Calculated properties

CoRh [P3m1] (+2.4% biaxial strain in the (0001) plane) was studied in DFT-PBEsol, where its volume equals 12.5 Å³/atom.

Within optB88-vdW, Mo3ReS6Se2 [Cm] (+3% shear strain between [100] and [010]) is found to have a density of states within about 0.4 eV of the Fermi level of 0.281 states/eV per atom.

Co₂MoTiSi₂ [Pmn2₁] was studied in MACE-MPA-0 (machine-learned potential), where its volume equals 12.6 Å³/atom.

W₃TaS₄Se₄ [P3m1] was studied in PBE+D3(BJ), where its energy of formation equals -0.79 eV/atom.

KBiTe2 [R-3m] (+1.6% biaxial strain in the (0001) plane) was studied in WC, where its theoretical smallest direct gap equals 1.106 eV.

bcc Fe was studied in DFT (r2SCAN), where its net moment equals 2.62 μB/atom. In the lab, it shows a saturation moment per atom of 2.22 μB (bulk).

Within optB88-vdW, ScSb5O12 [R-3m] (on the lattice of LaSb5O12) is found to have a theoretical smallest direct gap of 2.892 eV.

AlF₃ [Pm3̄m] was studied in PBE+D3(BJ) (remark: without LO-TO splitting), where its top optical phonon equals 645 cm-1.